Computed values

HSE06-D3(BJ)//r²SCAN+rVV10 with a ωB97M-V cluster correction gives the etch step (*O)3SiF + HF(g) + NH3(g) → (*O)2SiF2 + *OH + NH3(g) (HF breaking the Si-O back bond, with NH3 as the proton's relay) on α-cristobalite SiO2(101) with 4.9 NH2 per nm² (A_cell = 1.63 nm²) (remark: r2SCAN+rVV10 missed its lab check on barriers; a better way to the gas may need less; the surface is metastable, as it has a lower form) an overall activation energy (maximum energy rise from any state to any later state, desorption included) of 1.18 eV.